Calculated properties

Q: What does r2SCAN with HSE06 band edges give for N on O's site in Hg2(AsO4)F in C2/c (site 8f at 0.2 0.34 0.68)?
A: The (0/-1) level relative to the valence band maximum is 1.45 eV and the (0/-1) level's depth below the conduction band minimum is 0.76 eV.

Task: estimate the r2SCAN+rVV10 result for the (001) surface of YAgBi2 in P4/nmm (ending in half a plane of Bi over Y).
Answer: half the trace of the surface stress tensor (tensile positive) 1.2 N/m